Relaxed structures from a DFT study of these cases:
- Mo(CO)6 adsorbed on a full inhibitor layer of 1-hexyne (bound by BuCCH → C6H9* + ½ H2; 5.6 per nm²) on bare TiN(100)
- the reaction Mo(CO)6 → Mo(CO)5* + CO* at a full inhibitor layer of 1-hexyne (bound by BuCCH → C6H9* + ½ H2; 5.6 per nm²) on bare TiN(100)
- Mo(CO)6 adsorbed on a full inhibitor layer of 1-hexyne (bound by BuCCH → C6H9* + ½ H2; 5.6 per nm²), less one molecule per cell, on bare TiN(100)
- the reaction Mo(CO)6 → Mo(CO)5* + CO* at a full inhibitor layer of 1-hexyne (bound by BuCCH → C6H9* + ½ H2; 5.6 per nm²), less one molecule per cell, on bare TiN(100)

They can include metastable forms and reference structures, such as a clean host or a free molecule. Learned potentials proposed many of the starting structures, and made any amorphous part.

A slab (C60H81MoN80O6Ti80), relaxed in r2SCAN+rVV10 with the first 80 atoms held:
308
Lattice="13.3585 0 0 0 13.3585 0 0 0 32.5" pbc="T T F"
N 0 0 6
N 6.679 0 6
Ti 4.676 0.668 6
Ti 11.355 0.668 6
N 2.672 1.336 6
N 9.351 1.336 6
Ti 0.668 2.004 6
Ti 7.347 2.004 6
N 5.343 2.672 6
N 12.023 2.672 6
Ti 3.34 3.34 6
Ti 10.019 3.34 6
N 1.336 4.008 6
N 8.015 4.008 6
Ti 6.011 4.676 6
Ti 12.691 4.676 6
N 4.008 5.343 6
N 10.687 5.343 6
Ti 2.004 6.011 6
Ti 8.683 6.011 6
N 0 6.679 6
N 6.679 6.679 6
Ti 4.676 7.347 6
Ti 11.355 7.347 6
N 2.672 8.015 6
N 9.351 8.015 6
Ti 0.668 8.683 6
Ti 7.347 8.683 6
N 5.343 9.351 6
N 12.023 9.351 6
Ti 3.34 10.019 6
Ti 10.019 10.019 6
N 1.336 10.687 6
N 8.015 10.687 6
Ti 6.011 11.355 6
Ti 12.691 11.355 6
N 4.008 12.023 6
N 10.687 12.023 6
Ti 2.004 12.691 6
Ti 8.683 12.691 6
Ti 0 0 8.112
Ti 6.679 0 8.112
N 4.676 0.668 8.112
N 11.355 0.668 8.112
Ti 2.672 1.336 8.112
Ti 9.351 1.336 8.112
N 0.668 2.004 8.112
N 7.347 2.004 8.112
Ti 5.343 2.672 8.112
Ti 12.023 2.672 8.112
N 3.34 3.34 8.112
N 10.019 3.34 8.112
Ti 1.336 4.008 8.112
Ti 8.015 4.008 8.112
N 6.011 4.676 8.112
N 12.691 4.676 8.112
Ti 4.008 5.343 8.112
Ti 10.687 5.343 8.112
N 2.004 6.011 8.112
N 8.683 6.011 8.112
Ti 0 6.679 8.112
Ti 6.679 6.679 8.112
N 4.676 7.347 8.112
N 11.355 7.347 8.112
Ti 2.672 8.015 8.112
Ti 9.351 8.015 8.112
N 0.668 8.683 8.112
N 7.347 8.683 8.112
Ti 5.343 9.351 8.112
Ti 12.023 9.351 8.112
N 3.34 10.019 8.112
N 10.019 10.019 8.112
Ti 1.336 10.687 8.112
Ti 8.015 10.687 8.112
N 6.011 11.355 8.112
N 12.691 11.355 8.112
Ti 4.008 12.023 8.112
Ti 10.687 12.023 8.112
N 2.004 12.691 8.112
N 8.683 12.691 8.112
N 6.684 0.002 10.249
N 13.356 0.001 10.244
Ti 4.686 0.667 10.232
Ti 11.353 0.675 10.227
N 9.35 1.341 10.25
Ti 0.662 2.007 10.231
Ti 7.346 2.009 10.232
N 12.024 2.674 10.246
Ti 3.337 3.334 10.236
Ti 10.02 3.344 10.232
N 8.016 4.01 10.248
Ti 6.014 4.682 10.233
Ti 12.692 4.682 10.234
Ti 2.011 6.011 10.237
Ti 8.682 6.012 10.233
Ti 4.67 7.343 10.236
Ti 11.349 7.352 10.233
N 9.347 8.017 10.245
Ti 0.657 8.648 10.229
Ti 7.34 8.689 10.235
N 12.021 9.352 10.244
Ti 3.373 10.012 10.234
Ti 10.014 10.014 10.229
N 1.336 10.683 10.247
Ti 6.004 11.364 10.235
Ti 12.658 11.365 10.219
N 10.681 12.024 10.245
Ti 2.014 12.72 10.219
Ti 8.689 12.693 10.23
N 2.674 1.341 10.256
N 5.344 2.676 10.252
N 1.336 4.008 10.254
N 4.007 5.34 10.253
N 10.686 5.346 10.253
N -0.001 6.673 10.251
N 6.679 6.684 10.253
N 2.671 8.017 10.251
N 5.347 9.352 10.253
N 8.011 10.692 10.253
N 4.005 12.026 10.255
Ti 12.015 9.361 12.248
Ti 1.334 10.681 12.225
Ti 13.351 13.356 12.245
N 4.711 0.675 12.294
N 11.346 0.662 12.302
Ti 9.352 1.345 12.255
N 0.685 1.999 12.336
N 7.341 1.996 12.316
Ti 5.343 2.678 12.257
N 3.328 3.317 12.32
N 10.029 3.346 12.316
Ti 1.339 4.005 12.26
N 6.025 4.682 12.308
N 12.683 4.658 12.305
Ti 10.685 5.348 12.261
N 2.011 6.012 12.335
N 8.676 6.007 12.318
Ti 6.678 6.69 12.261
N 4.665 7.336 12.319
N 11.355 7.355 12.307
Ti 2.673 8.016 12.261
N 7.36 8.691 12.307
N 10.009 10.02 12.318
Ti 8.011 10.697 12.261
N 5.999 11.352 12.309
N 12.707 11.353 12.307
Ti 3.998 12.047 12.278
N 1.974 12.666 12.285
N 8.704 12.697 12.297
N 0.664 8.69 12.358
N 3.328 10.029 12.371
Ti 6.683 0.013 12.509
Ti 2.664 1.327 12.486
Ti 12.025 2.684 12.497
Ti 8.011 4.025 12.511
Ti 4.005 5.354 12.512
Ti 13.352 6.69 12.49
Ti 9.347 8.034 12.504
Ti 5.336 9.377 12.504
Ti 10.678 12.038 12.489
C 2.944 0.702 14.473
C 12.068 2.451 14.544
C 4.13 5.015 14.539
C 13.239 6.414 14.534
C 9.387 7.849 14.547
C 5.499 9.124 14.54
C 10.886 11.855 14.544
C 6.915 13.021 14.532
C 8.08 3.775 14.552
H 13.173 9.34 14.886
H 1.914 7.994 15.01
H 0.702 10.825 15.268
H 2.856 9.464 15.401
C 3.309 13.286 15.358
C 4.382 4.294 15.502
C 11.449 11.296 15.482
C 7.331 12.318 15.452
C 8.273 3.146 15.589
C 9.449 7.304 15.644
C 5.661 8.502 15.586
C 12.083 1.947 15.663
C 13.118 5.925 15.653
C 0.143 9.985 15.71
C 2.263 8.646 15.82
H 4.466 11.683 16.04
H 8.574 10.774 16.076
H 5.429 2.673 16.261
H 2.931 8.042 16.435
C 12.257 10.542 16.419
C 3.74 12.408 16.433
H 9.24 1.556 16.488
C 7.812 11.441 16.501
C 4.695 3.413 16.608
C 1.064 9.166 16.6
H 1.085 3.737 16.718
H 5.115 6.864 16.729
H 0.268 13.231 16.71
C 8.524 2.34 16.766
H 6.816 7.278 16.805
C 5.808 7.713 16.791
H 11.675 9.708 16.831
H 6.986 10.788 16.811
H 2.882 11.819 16.79
H 3.798 2.84 16.875
H 10.382 5.952 16.915
C 9.506 6.611 16.913
H 11.267 0.557 16.964
C 12.052 1.325 16.968
H 7.606 1.805 17.041
H 12.16 4.62 16.958
C 13.006 5.321 16.963
H 8.639 5.941 16.986
H 0.497 8.324 17.014
H 5.25 0.334 17.267
H 12.56 11.163 17.269
C 0.001 0.664 17.42
H 0.819 1.39 17.384
C 0.902 4.562 17.415
H 1.773 5.222 17.351
H 1.402 9.776 17.45
H 9.273 12.738 17.394
H 6.14 4.695 17.561
C 4.368 13.148 17.62
H 11.754 2.066 17.722
H 10.004 3.6 17.686
H 12.766 6.094 17.711
C 8.401 12.162 17.718
C 5.24 4.136 17.843
H 3.661 0.542 17.987
C 9.063 3.116 17.972
C 9.553 7.533 18.135
H 8.681 8.196 18.12
H 10.432 8.184 18.064
C 5.571 8.485 18.093
H 4.559 8.908 18.087
H 6.258 9.336 18.138
H 7.673 12.882 18.107
H 8.37 3.926 18.225
H 4.504 4.879 18.171
H 9.547 10.488 18.417
H 5.513 11.503 18.379
H 6.319 2.467 18.648
H 2.282 2.533 18.747
H 1.319 11.882 18.707
C 4.751 12.198 18.746
C 13.196 0.103 18.827
C 0.727 4.04 18.835
C 8.806 11.189 18.817
H 12.333 12.784 18.839
H 9.881 1.359 18.901
H 13.237 3.346 18.861
O 2.479 7.151 18.911
C 5.555 3.177 18.981
H 3.884 11.581 19.011
H 7.936 10.582 19.099
C 9.282 2.228 19.189
H 4.67 2.573 19.204
H 5.098 6.755 19.278
H 6.786 7.203 19.31
C 5.771 7.616 19.325
C 1.062 12.729 19.35
H 1.933 0.028 19.39
C 1.967 3.358 19.391
C 9.594 6.752 19.441
H 12.94 0.923 19.51
H 8.318 1.826 19.524
H 2.801 4.061 19.453
H 0.448 4.874 19.49
H 8.75 6.052 19.466
H 10.495 6.128 19.465
O 12.271 10.036 19.601
H 6.124 0.186 19.753
C 1.912 7.603 19.793
H 10.261 12.453 19.811
H 10.939 3.347 20.029
H 6.904 4.501 20.049
C 5.261 12.915 19.988
C 9.363 11.879 20.053
C 6.022 3.884 20.245
C 13.007 9.438 20.238
C 9.962 2.962 20.336
H 4.489 0.205 20.412
H 1.794 2.953 20.391
H 0.891 12.347 20.358
H 8.633 12.573 20.478
H 5.243 4.545 20.635
C 5.543 8.379 20.621
H 9.367 3.817 20.667
C 9.544 7.654 20.665
H 8.63 8.253 20.67
H 10.386 8.352 20.674
H 4.515 8.747 20.675
H 6.2 9.251 20.689
H 9.63 11.156 20.827
H 5.561 12.208 20.764
H 6.281 3.172 21.032
H 10.116 2.309 21.197
Mo 0.941 8.38 21.432
C 13.015 6.776 21.482
H 5.722 7.754 21.498
C 2.224 9.985 21.5
O 12.299 5.89 21.556
H 9.575 7.079 21.593
O 2.932 10.877 21.584
C 2.253 7.343 22.626
C 13.332 9.125 23.082
O 2.992 6.763 23.274
O 12.79 9.54 23.996

A slab (C54H81N80Ti80), relaxed in r2SCAN+rVV10 with the first 80 atoms held:
295
Lattice="13.3585 0 0 0 13.3585 0 0 0 27.5" pbc="T T F"
N 0 0 6
N 6.679 0 6
Ti 4.676 0.668 6
Ti 11.355 0.668 6
N 2.672 1.336 6
N 9.351 1.336 6
Ti 0.668 2.004 6
Ti 7.347 2.004 6
N 5.343 2.672 6
N 12.023 2.672 6
Ti 3.34 3.34 6
Ti 10.019 3.34 6
N 1.336 4.008 6
N 8.015 4.008 6
Ti 6.011 4.676 6
Ti 12.691 4.676 6
N 4.008 5.343 6
N 10.687 5.343 6
Ti 2.004 6.011 6
Ti 8.683 6.011 6
N 0 6.679 6
N 6.679 6.679 6
Ti 4.676 7.347 6
Ti 11.355 7.347 6
N 2.672 8.015 6
N 9.351 8.015 6
Ti 0.668 8.683 6
Ti 7.347 8.683 6
N 5.343 9.351 6
N 12.023 9.351 6
Ti 3.34 10.019 6
Ti 10.019 10.019 6
N 1.336 10.687 6
N 8.015 10.687 6
Ti 6.011 11.355 6
Ti 12.691 11.355 6
N 4.008 12.023 6
N 10.687 12.023 6
Ti 2.004 12.691 6
Ti 8.683 12.691 6
Ti 0 0 8.112
Ti 6.679 0 8.112
N 4.676 0.668 8.112
N 11.355 0.668 8.112
Ti 2.672 1.336 8.112
Ti 9.351 1.336 8.112
N 0.668 2.004 8.112
N 7.347 2.004 8.112
Ti 5.343 2.672 8.112
Ti 12.023 2.672 8.112
N 3.34 3.34 8.112
N 10.019 3.34 8.112
Ti 1.336 4.008 8.112
Ti 8.015 4.008 8.112
N 6.011 4.676 8.112
N 12.691 4.676 8.112
Ti 4.008 5.343 8.112
Ti 10.687 5.343 8.112
N 2.004 6.011 8.112
N 8.683 6.011 8.112
Ti 0 6.679 8.112
Ti 6.679 6.679 8.112
N 4.676 7.347 8.112
N 11.355 7.347 8.112
Ti 2.672 8.015 8.112
Ti 9.351 8.015 8.112
N 0.668 8.683 8.112
N 7.347 8.683 8.112
Ti 5.343 9.351 8.112
Ti 12.023 9.351 8.112
N 3.34 10.019 8.112
N 10.019 10.019 8.112
Ti 1.336 10.687 8.112
Ti 8.015 10.687 8.112
N 6.011 11.355 8.112
N 12.691 11.355 8.112
Ti 4.008 12.023 8.112
Ti 10.687 12.023 8.112
N 2.004 12.691 8.112
N 8.683 12.691 8.112
N 6.684 0.001 10.248
N 13.357 0.002 10.244
Ti 4.685 0.667 10.232
Ti 11.353 0.674 10.228
N 9.35 1.341 10.25
Ti 0.662 2.007 10.232
Ti 7.346 2.009 10.231
N 12.023 2.674 10.246
Ti 3.337 3.335 10.237
Ti 10.02 3.344 10.232
N 8.016 4.01 10.248
Ti 6.013 4.682 10.233
Ti 12.692 4.682 10.235
Ti 2.011 6.011 10.236
Ti 8.681 6.012 10.233
Ti 4.67 7.343 10.236
Ti 11.349 7.352 10.233
N 9.347 8.016 10.245
Ti 0.657 8.648 10.229
Ti 7.34 8.689 10.235
N 12.021 9.352 10.245
Ti 3.373 10.013 10.233
Ti 10.014 10.013 10.229
N 1.336 10.684 10.248
Ti 6.004 11.364 10.234
Ti 12.658 11.365 10.219
N 10.681 12.024 10.246
Ti 2.015 12.72 10.22
Ti 8.69 12.693 10.23
N 2.674 1.341 10.257
N 5.344 2.676 10.251
N 1.336 4.008 10.255
N 4.007 5.341 10.252
N 10.686 5.346 10.253
N -0.001 6.673 10.251
N 6.679 6.684 10.253
N 2.671 8.017 10.251
N 5.347 9.352 10.252
N 8.012 10.691 10.253
N 4.005 12.026 10.254
Ti 13.353 0 12.244
Ti 12.015 9.361 12.249
Ti 1.335 10.682 12.225
N 4.71 0.674 12.295
N 11.346 0.66 12.304
Ti 9.352 1.344 12.255
N 0.684 2 12.337
N 7.341 1.996 12.314
Ti 5.343 2.678 12.257
N 3.329 3.318 12.322
N 10.027 3.346 12.316
Ti 1.338 4.005 12.261
N 6.023 4.682 12.309
N 12.682 4.658 12.306
Ti 10.684 5.348 12.26
N 2.01 6.013 12.334
N 8.675 6.006 12.317
Ti 6.678 6.689 12.261
N 4.665 7.337 12.317
N 11.355 7.356 12.308
Ti 2.673 8.017 12.26
N 7.359 8.691 12.308
N 10.009 10.018 12.317
Ti 8.011 10.697 12.261
N 6 11.352 12.308
N 12.708 11.354 12.31
Ti 3.999 12.046 12.277
N 1.977 12.667 12.289
N 8.705 12.696 12.297
N 0.665 8.69 12.359
N 3.328 10.029 12.371
Ti 6.683 0.014 12.504
Ti 2.665 1.327 12.491
Ti 12.023 2.684 12.498
Ti 8.01 4.025 12.51
Ti 4.005 5.355 12.512
Ti 13.353 6.691 12.494
Ti 9.347 8.034 12.504
Ti 5.336 9.377 12.503
Ti 10.679 12.037 12.494
C 2.949 0.721 14.481
C 12.047 2.445 14.544
C 4.122 5.04 14.543
C 13.235 6.417 14.536
C 9.372 7.844 14.546
C 5.488 9.129 14.539
C 6.918 13.026 14.527
C 8.066 3.775 14.552
C 10.876 11.824 14.551
H 13.172 9.329 14.889
H 1.933 8.008 15.044
H 0.648 10.824 15.342
C 7.334 12.321 15.445
C 3.329 13.319 15.372
C 4.364 4.34 15.523
H 2.834 9.487 15.482
C 11.397 11.24 15.498
C 8.245 3.144 15.591
C 13.087 5.921 15.649
C 9.401 7.287 15.639
C 5.629 8.519 15.595
C 12.049 1.932 15.659
C 0.102 9.955 15.743
C 2.245 8.654 15.874
H 8.564 10.767 16.071
H 4.507 11.731 16.051
H 5.403 2.731 16.314
C 12.178 10.452 16.431
C 3.781 12.454 16.449
H 9.186 1.539 16.489
H 2.909 8.053 16.498
C 7.808 11.441 16.495
C 4.668 3.477 16.645
C 1.019 9.136 16.635
H 0.235 13.201 16.662
C 8.483 2.335 16.768
H 1.168 3.862 16.772
H 5.028 6.93 16.779
C 5.746 7.759 16.821
H 11.596 9.584 16.766
H 6.976 10.798 16.805
H 2.934 11.862 16.823
H 3.769 2.909 16.917
H 12.152 4.532 16.873
C 12.934 5.3 16.948
H 10.287 5.91 16.916
C 9.427 6.59 16.906
H 6.739 7.293 16.854
H 11.245 0.524 16.952
C 12.028 1.294 16.957
H 7.557 1.814 17.044
H 8.544 5.94 16.97
H 0.462 8.276 17.021
H 5.306 0.381 17.254
H 0.804 1.361 17.317
H 12.436 11.031 17.328
C 13.346 0.634 17.378
H 9.274 12.735 17.386
C 0.855 4.638 17.479
H 1.665 5.376 17.508
H 1.325 9.736 17.501
H 6.108 4.774 17.583
C 4.42 13.211 17.621
H 11.736 2.025 17.723
H 9.98 3.577 17.684
H 12.582 6.04 17.68
C 8.401 12.16 17.71
C 5.21 4.216 17.873
H 3.721 0.619 17.974
C 9.035 3.103 17.973
H 10.369 8.158 18.044
C 9.486 7.514 18.124
H 8.619 8.184 18.113
C 5.527 8.583 18.094
H 4.541 9.059 18.057
H 6.258 9.397 18.12
H 7.675 12.883 18.1
H 8.352 3.919 18.231
H 4.473 4.959 18.197
H 9.555 10.495 18.414
H 5.559 11.578 18.419
H 1.359 11.87 18.576
H 6.281 2.545 18.681
C 13.231 0.07 18.788
H 2.228 2.581 18.77
H 13.17 3.312 18.805
C 8.803 11.187 18.809
C 4.796 12.281 18.767
H 12.37 12.75 18.831
H 9.85 1.341 18.892
C 0.629 4.04 18.862
C 5.531 3.268 19.018
H 3.926 11.672 19.039
H 7.937 10.569 19.078
C 9.25 2.208 19.185
C 1.123 12.698 19.25
H 1.986 0.008 19.26
H 4.641 2.68 19.263
C 1.868 3.371 19.436
H 10.417 6.097 19.447
C 9.534 6.746 19.437
H 4.911 6.959 19.364
H 6.636 7.247 19.354
C 5.664 7.754 19.362
H 13.001 0.887 19.484
H 8.285 1.803 19.515
H 0.285 4.827 19.544
H 8.669 6.074 19.493
H 2.679 4.092 19.558
H 6.169 0.284 19.755
H 10.227 12.468 19.83
H 10.902 3.324 20.034
H 6.913 4.591 20.043
C 5.3 13.024 19.996
C 9.335 11.878 20.056
C 9.926 2.933 20.339
C 6.029 3.986 20.264
H 1.006 12.287 20.254
H 4.53 0.33 20.397
H 1.671 2.92 20.411
H 8.589 12.559 20.474
C 9.548 7.67 20.646
H 10.411 8.34 20.613
C 5.533 8.595 20.624
H 6.284 9.389 20.644
H 9.326 3.781 20.678
H 5.265 4.66 20.661
H 8.649 8.293 20.67
H 4.551 9.072 20.677
H 9.601 11.155 20.831
H 5.593 12.333 20.79
H 6.297 3.282 21.054
H 10.084 2.271 21.192
H 5.661 7.992 21.526
H 9.592 7.112 21.583

A slab (C54H81N80Ti80), relaxed in r2SCAN+rVV10 with the first 80 atoms held:
295
Lattice="13.3585 0 0 0 13.3585 0 0 0 27.5" pbc="T T F"
N 0 0 6
N 6.679 0 6
Ti 4.676 0.668 6
Ti 11.355 0.668 6
N 2.672 1.336 6
N 9.351 1.336 6
Ti 0.668 2.004 6
Ti 7.347 2.004 6
N 5.343 2.672 6
N 12.023 2.672 6
Ti 3.34 3.34 6
Ti 10.019 3.34 6
N 1.336 4.008 6
N 8.015 4.008 6
Ti 6.011 4.676 6
Ti 12.691 4.676 6
N 4.008 5.343 6
N 10.687 5.343 6
Ti 2.004 6.011 6
Ti 8.683 6.011 6
N 0 6.679 6
N 6.679 6.679 6
Ti 4.676 7.347 6
Ti 11.355 7.347 6
N 2.672 8.015 6
N 9.351 8.015 6
Ti 0.668 8.683 6
Ti 7.347 8.683 6
N 5.343 9.351 6
N 12.023 9.351 6
Ti 3.34 10.019 6
Ti 10.019 10.019 6
N 1.336 10.687 6
N 8.015 10.687 6
Ti 6.011 11.355 6
Ti 12.691 11.355 6
N 4.008 12.023 6
N 10.687 12.023 6
Ti 2.004 12.691 6
Ti 8.683 12.691 6
Ti 0 0 8.112
Ti 6.679 0 8.112
N 4.676 0.668 8.112
N 11.355 0.668 8.112
Ti 2.672 1.336 8.112
Ti 9.351 1.336 8.112
N 0.668 2.004 8.112
N 7.347 2.004 8.112
Ti 5.343 2.672 8.112
Ti 12.023 2.672 8.112
N 3.34 3.34 8.112
N 10.019 3.34 8.112
Ti 1.336 4.008 8.112
Ti 8.015 4.008 8.112
N 6.011 4.676 8.112
N 12.691 4.676 8.112
Ti 4.008 5.343 8.112
Ti 10.687 5.343 8.112
N 2.004 6.011 8.112
N 8.683 6.011 8.112
Ti 0 6.679 8.112
Ti 6.679 6.679 8.112
N 4.676 7.347 8.112
N 11.355 7.347 8.112
Ti 2.672 8.015 8.112
Ti 9.351 8.015 8.112
N 0.668 8.683 8.112
N 7.347 8.683 8.112
Ti 5.343 9.351 8.112
Ti 12.023 9.351 8.112
N 3.34 10.019 8.112
N 10.019 10.019 8.112
Ti 1.336 10.687 8.112
Ti 8.015 10.687 8.112
N 6.011 11.355 8.112
N 12.691 11.355 8.112
Ti 4.008 12.023 8.112
Ti 10.687 12.023 8.112
N 2.004 12.691 8.112
N 8.683 12.691 8.112
N 0.002 0 10.245
N 6.684 0.002 10.248
Ti 4.681 0.67 10.233
Ti 11.358 0.673 10.226
Ti 0.666 2.005 10.235
Ti 7.349 2.006 10.233
Ti 3.338 3.332 10.238
Ti 10.016 3.343 10.231
N 8.013 4.01 10.247
Ti 6.01 4.679 10.234
Ti 12.691 4.678 10.233
N 4.007 5.342 10.247
Ti 2.012 6.014 10.234
Ti 8.683 6.012 10.234
N 13.355 6.674 10.249
Ti 4.672 7.344 10.238
Ti 11.346 7.353 10.23
N 9.346 8.015 10.244
Ti 0.659 8.652 10.231
Ti 7.341 8.685 10.236
N 5.349 9.349 10.248
N 12.022 9.352 10.244
Ti 3.373 10.005 10.229
Ti 10.013 10.011 10.23
N 1.339 10.686 10.248
Ti 6.011 11.361 10.231
Ti 12.662 11.364 10.217
N 4.008 12.024 10.248
N 10.683 12.021 10.244
Ti 2.016 12.723 10.23
Ti 8.691 12.693 10.231
N 2.673 1.341 10.254
N 9.352 1.339 10.253
N 5.345 2.674 10.253
N 12.023 2.673 10.251
N 1.336 4.009 10.254
N 10.687 5.345 10.253
N 6.68 6.68 10.254
N 2.672 8.016 10.251
N 8.014 10.689 10.253
Ti 12.018 9.363 12.249
Ti 1.338 10.681 12.227
Ti 13.356 13.353 12.247
N 11.353 0.647 12.286
N 4.697 0.665 12.311
Ti 9.362 1.339 12.263
N 7.348 1.998 12.325
Ti 5.343 2.674 12.261
N 3.339 3.339 12.313
N 10.004 3.355 12.306
Ti 1.338 4.015 12.261
N 12.683 4.646 12.301
N 5.998 4.685 12.311
Ti 10.687 5.348 12.261
N 1.992 6.02 12.313
N 8.684 6.01 12.319
Ti 6.682 6.683 12.261
N 4.675 7.343 12.326
N 11.346 7.359 12.302
Ti 2.67 8.014 12.265
N 7.358 8.686 12.315
N 10.011 10.014 12.312
Ti 8.013 10.694 12.261
N 6.006 11.351 12.302
N 12.713 11.352 12.304
Ti 4.011 12.031 12.251
N 1.998 12.68 12.349
N 8.705 12.692 12.303
N 0.668 2.006 12.354
N 0.666 8.689 12.358
N 3.334 10.026 12.357
Ti 6.684 0.015 12.499
Ti 2.66 1.337 12.515
Ti 12.028 2.679 12.5
Ti 8.027 4.005 12.504
Ti 4.019 5.346 12.511
Ti 13.354 6.691 12.472
Ti 9.357 8.026 12.52
Ti 5.343 9.364 12.501
Ti 10.679 12.033 12.483
C 11.647 2.429 14.513
C 7.798 3.996 14.549
C 13.077 6.382 14.503
C 10.887 11.812 14.534
C 6.899 13.089 14.524
C 2.919 1.244 14.563
C 3.804 5.264 14.553
C 9.34 7.903 14.575
C 5.472 9.26 14.554
H 1.757 7.817 14.876
H 13.009 9.186 14.876
H 2.748 9.302 15.093
H 0.603 10.671 15.07
C 11.055 1.984 15.493
C 12.661 5.857 15.531
C 11.446 11.261 15.478
C 7.306 12.497 15.521
C 3.455 0.988 15.638
C 7.223 4.035 15.632
C 3.24 5.07 15.626
C 2.186 8.514 15.605
C 0.077 9.873 15.618
C 9.178 7.539 15.736
C 5.553 8.954 15.739
H 2.911 7.939 16.183
C 12.278 10.514 16.401
C 1.071 9.095 16.463
H 10.443 0.338 16.595
C 10.374 1.433 16.648
H 9.306 1.678 16.58
H 11.137 4.934 16.605
H 7.394 10.75 16.628
H 8.875 11.691 16.62
H 5.214 0.845 16.728
H 1.48 5.174 16.696
C 12.19 5.213 16.74
C 7.782 11.777 16.682
H 5.551 3.58 16.781
C 2.504 4.809 16.844
C 4.145 0.632 16.862
C 6.501 4.122 16.883
H 12.718 4.259 16.865
H 11.693 9.725 16.892
H 2.421 3.722 16.974
H 6.214 5.17 17.048
H 0.541 8.286 16.975
H 4.082 12.901 16.995
H 7.861 6.687 17.084
C 8.902 7.034 17.067
C 5.583 8.565 17.134
H 9.507 6.136 17.247
H 5.22 7.53 17.218
H 1.486 9.752 17.237
H 12.674 11.164 17.192
H 6.619 8.552 17.491
H 3.714 9.462 17.727
H 11.799 7.005 17.871
H 12.025 1.759 17.999
C 10.942 1.929 17.983
H 3.776 2.4 18.039
H 7.415 2.523 17.999
C 12.358 6.072 17.997
H 8.594 8.956 18.009
H 5.107 10.495 17.978
C 7.377 12.417 18.012
H 6.289 12.51 18.05
H 7.776 0.077 18.059
C 3.633 1.319 18.134
H 10.797 3.011 18.05
C 7.262 3.603 18.107
H 8.261 4.056 18.138
C 3.084 5.442 18.116
H 0.051 6.363 18.093
H 2.979 6.532 18.055
C 4.754 9.461 18.064
H 2.555 1.154 18.23
H 4.158 5.237 18.174
C 9.114 8.018 18.224
H 10.175 8.277 18.302
H 10.416 0.168 19.1
H 7.424 10.603 19.135
H 8.944 11.469 19.14
C 10.292 1.255 19.182
H 9.214 1.442 19.157
H 10.854 5.08 19.17
C 7.858 11.606 19.204
H 5.427 1.015 19.276
H 5.499 3.5 19.326
H 1.319 5.076 19.288
C 11.912 5.356 19.263
C 4.355 0.811 19.375
H 2.543 3.84 19.436
C 6.518 3.898 19.401
H 12.457 4.409 19.354
C 2.399 4.924 19.374
H 7.564 7.17 19.443
H 4.262 13.077 19.413
H 6.41 4.984 19.51
C 8.626 7.424 19.541
C 4.828 8.996 19.512
H 4.566 7.932 19.56
H 9.146 6.475 19.716
H 5.863 9.068 19.867
H 2.87 9.705 20.113
H 11.569 7.137 20.448
C 3.913 9.792 20.43
H 4.172 10.854 20.416
C 10.859 1.744 20.508
C 12.121 6.197 20.513
C 7.49 12.232 20.541
H 11.933 1.549 20.573
H 7.28 2.233 20.559
H 10.713 2.821 20.623
C 7.205 3.322 20.629
C 2.912 5.587 20.644
H 13.177 6.446 20.644
H 2.716 6.663 20.632
H 6.406 12.335 20.64
H 7.927 13.229 20.639
C 3.836 1.409 20.675
H 3.982 2.491 20.702
H 8.22 3.715 20.732
H 3.992 5.451 20.748
C 8.821 8.343 20.739
H 8.207 9.241 20.652
H 2.766 1.217 20.797
H 9.861 8.668 20.824
H 10.378 1.251 21.357
H 11.786 5.675 21.412
H 7.846 11.631 21.381
H 4.353 0.986 21.54
H 6.659 3.557 21.545
H 2.436 5.172 21.535
H 3.979 9.449 21.465
H 8.552 7.844 21.671
